monoclinic AgGeAsO₅ [No. 15], neutral missing oxygen atom (site 2 of 3), 32-atom cell / r2SCAN+rVV10 / computed largest eigenvalue gap in the neighborhood of the Fermi level 1.467 eV / computed HOMO-LUMO gap 1.467 eV